barium copper selenide BaCu3Se3 (Immm) | r2SCAN meta-GGA | atomic volume 22.5 Å³/atom